Computed values

Crystal & Space group & Method & Remark & Total energy with respect to the I41/amd structure [meV per atom] \\
\hline
wurtzite CuCl & P63mc & MS2 & doubtful: it includes the strain energy of another functional's geometry & 46.06 \\